Computed values

the reaction Ru(PF3)5(g) + 15/2 H2(g) + 5 NH3(g) → Ru(s) + 5/2 N2(g) + 5 PH3(g) + 15 HF(g) was studied in RPBE//rev-vdW-DF2 (remark: this method missed its lab check, putting depositions too far uphill), where its reaction free energy ΔG(T = 400 °C, p$_i$ = 1 bar for each gas) equals 0.00 eV.